DFT results

Task: estimate the DD-r2SCAN result for the complex formed by a gallium monovacancy and a substitutional calcium impurity at the gallium site in GaN (gallium nitride) (overall spin moment 0 μB when the defect charge is 0, 1 μB when it is -1).
Answer: ε(−/0) − Ev 1.86 eV and Ec − ε(−/0) 1.83 eV

Task: estimate the r2SCAN result for Sr on Hf's site next to a vacancy of O in monoclinic HfO2 (space group P21/c) (charge -2, on the O site with 3 Hf at 2.04 to 2.14 Å) (remark: the vacancy's electrons may be shared out unevenly).
Answer: Bader atomic charge at a single O site (distance to defect centre: 2.4 Å) -1.29 e, Bader atomic charge at a single O site (distance to defect centre: 2.5 Å) -1.29 e, Bader atomic charge at a single Hf site (distance to defect centre: 2.6 Å) 2.18 e, Bader atomic charge at a single O site (distance to defect centre: 2.6 Å) -1.34 e, Bader atomic charge at a single O site (distance to defect centre: 2.7 Å) -1.34 e and Bader atomic charge at a single Hf site (distance to defect centre: 2.8 Å) 1.97 e